Calculated properties

[PBE] LaPdGa6 [#123], neutral La vacancy defect, supercell size: 32 atoms: density of states within about 0.4 eV of the Fermi energy = 0.341 states/eV per atom